{"formula": "rhombohedral LaFeO3", "sg": "R-3c, No. 167", "case": "+2% uniaxial strain along [11-20]", "xc": "SevenNet-0 (machine-learned potential)", "uniaxial stress (+ tensile, − compressive) [GPa]": 4.980}
{"formula": "Al2 Co3 Fe1", "sg": "P4/mmm, No. 123", "case": "+0.5% uniaxial strain along [001]", "xc": "WC", "uniaxial stress (+ tensile, − compressive) [GPa]": 0.947}
{"formula": "Pb3 S4 Se2 Sn3", "sg": "P3m1, No. 156", "case": "-2% uniaxial strain along [11-20]", "xc": "HSE06 hybrid DFT", "uniaxial stress (+ tensile, − compressive) [GPa]": -1.064}
{"formula": "D03-ordered Fe3Al", "case": "+1.5% uniaxial strain along [110]", "xc": "r2SCAN meta-GGA", "remark": "doubtful: the cells may differ in a second way, such as a distortion that only some of them made, so their differences needn't come from the stated change", "uniaxial stress (+ tensile, − compressive) [GPa]": -4.437}
{"formula": "C10H18Br2N4S2Sn", "sg": "P-1, No. 2", "case": "-2.4% uniaxial strain along [010]", "xc": "rVV10", "uniaxial stress (+ tensile, − compressive) [GPa]": -0.603}
{"formula": "Co1 Ir3", "sg": "I4/mmm, No. 139", "case": "+2% uniaxial strain along [001]", "xc": "DFT (PBEsol)", "uniaxial stress (+ tensile, − compressive) [GPa]": 8.291}
{"formula": "FePt2Ga", "sg": "I4/mmm", "case": "+2% uniaxial strain along [001]", "xc": "DFT (PBEsol)", "uniaxial stress (+ tensile, − compressive) [GPa]": 3.509}
{"formula": "C4H6AuF6N2P", "sg": "Pa-3, No. 205", "case": "+1% uniaxial strain along [110]", "xc": "rVV10", "uniaxial stress (+ tensile, − compressive) [GPa]": 0.228}